Calculations on Ni at an interstitial site in baddeleyite-type hafnium oxide (charge +3, spin 1/2, about C1 symmetry, nucleus: Ni with 4 O at 1.83 Å and 2 Hf at 2.56 to 2.61 Å, part of the defect and with the most spin) with PBEsol on HSE06 geometries (remark: transition-metal guests' couplings missed their lab check; much of the isotropic part may be the PAW potential's error; the orbital term is left out, and may be large) yield a ⁶¹Ni isotropic hyperfine coupling constant a_iso of -107 MHz.

Calculations on Ni on Si's site in diamond cubic Si (Fd-3m) (charge -1, spin 1/2, about Cs symmetry, nucleus: Ni with 4 Si at 2.23 to 2.27 Å, part of the defect and with the most spin) with PBEsol on HSE06 geometries (remark: transition-metal guests' couplings missed their lab check; not the lowest state that a search found; the ground state is unsure; much of the isotropic part may be the PAW potential's error; the orbital term is left out, and may be large) yield a ⁶¹Ni isotropic hyperfine coupling constant a_iso of 6.17 MHz.

With HSE06, we obtain for Ni on In's site in bixbyite In2O3 (Ia-3) (charge -1, spin 1, on the In site with 6 O at a mean 2.18 Å, about S6 symmetry, nucleus: Ni with 6 O at 2.15 Å, part of the defect and with the most spin) (remark: transition-metal guests' couplings missed their lab check; much of the isotropic part may be the PAW potential's error; the orbital term is left out, and may be large) a ⁶¹Ni isotropic hyperfine coupling constant a_iso of 73.8 MHz.

With DD-PBE0 on HSE06 geometries, we obtain for Ga-site Ni in β-gallium oxide (charge -1, spin 1, on the Ga site with 6 O at a mean 2.00 Å, about Cs symmetry, nucleus: Ni with 6 O at 2.01 to 2.14 Å, part of the defect and with the most spin) (remark: transition-metal guests' couplings missed their lab check; much of the isotropic part may be the PAW potential's error; the orbital term is left out, and may be large) a ⁶¹Ni isotropic hyperfine coupling constant a_iso of 74.0 MHz.